DFT results

Q: What does PBE0-D3(BJ)//ωB97X-D3(BJ) give for the dissociative attachment of a free electron to CF2ClBr (gas phase, products CF2Br⁻ and Cl) (remark: not checked against measurements)?
A: The 0 K thermochemical threshold energy is 1.30 eV.

Task: estimate the a collision-limit estimate on PBE0-D3(BJ) result for the gas-phase reaction FeCpEt(CO)2 → FeEt(CO)2 + Cp (remark: not checked against measurements).
Answer: common logarithm of an upper bound on the high-pressure-limit rate constant in s⁻¹ at 200 °C -12.0, common logarithm of an upper bound on the high-pressure-limit rate constant in s⁻¹ at 300 °C -6.3 and common logarithm of an upper bound on the high-pressure-limit rate constant in s⁻¹ at 400 °C -2.3

Q: What does DFT-r2SCAN give for H interstitial in amorphous InGaZnO4 (-1 charge state, H–Zn and H–In bond lengths 1.72 and 1.79 Å, shortest H···O distance 2.35 Å) (remark: a learned potential made the glass; this method's wavenumbers just missed their lab check)?
A: The maximum harmonic vibrational wavenumber of H is 1815 cm⁻¹ and the Q_B(H) is -0.43 e.

Q: What does HSE06 (partly with r²SCAN force constants) + T-matrix and Boltzmann transport give for a S dopant on an As site in aluminum arsenide (q = +1, no scattering by free electrons or holes) (remark: the same calculation in r2SCAN missed its lab check on dopants that give free carriers; the defect's scattering is probably a little low)?
A: The defect concentration giving Δκ_L/κ_L,0 = −10% at 300 K is 1.2e+19 cm⁻³ and the defect concentration giving Δκ_L/κ_L,0 = −50% at 300 K is 2e+20 cm⁻³.

Task: estimate the HSE06-D3(BJ)//r²SCAN+rVV10 result for the reaction [C5HF6O2]* + Mo(CO)6 → [C5HF6O2]Mo(CO)5* + CO at a full inhibitor layer of hexafluoroacetylacetone (enol) (bound by Hhfac + OH* → C5HO2F6* + H2O; 2.7 per nm²) on amorphous Al2O3 surface bearing 7.2 OH groups per nm² (1.11 nm² surface unit cell) (remark: not checked against measurements; one patch of a glass that a learned potential made; the slab has a lower form).
Answer: reaction energy to the adsorbed products, relative to the separated reactants 0.95 eV and ΔE_rxn (separated reactants → separated products) 1.11 eV

Q: What does vdW-DF2 give for B2H6/Co(0001), clean surface (coverage 1.19 per nm², reacted: split into B2H5 (on Co) and H (on Co), 2 B-H bonds opened) (remark: the same calculation in r2SCAN+rVV10 missed its lab check)?
A: The reactive adsorption energy E_ads vs. gas-phase adsorbate (more negative = stronger binding) is -0.71 eV.

Task: estimate the RPBE result for the Al vacancy on Al/Ni-terminated D513 Ni2Al3(01-11) (unreconstructed surface, lowest-energy termination) (remark: the same calculation in r2SCAN missed its lab check on pure metals' adatoms; its lowest form is Ni vacancy plus Ni on Al's site; a lower form of the defect may exist; this ideal face wouldn't be stable in equilibrium).
Answer: E_m (∥ [100]) 0.47 eV, sum of formation and migration energies for diffusion along [100], stoichiometric composition at 300 °C 1.83 eV, saddle-point energy for migration along [100] relative to the path's lowest metastable state 0.47 eV, E_m⊥, migration barrier perpendicular to the [100] direction 1.32 eV, ΔE_f + ΔE_m for diffusive transport perpendicular to [100], stoichiometric crystal at 300 °C 2.68 eV and migration barrier across [100] relative to the lowest metastable state on the path 1.32 eV

Task: estimate the PBE0-D3(BJ) result for the gas-phase reaction Ti(OMe)4(NH3) → Ti(OMe)4 + NH3 (remark: not checked against measurements).
Answer: bond strength as the dissociation enthalpy at T = 298 K 39.0 kJ/mol and entropy of reaction, ΔS_rxn (T = 298 K, P = 1 bar) 136 J/(mol K)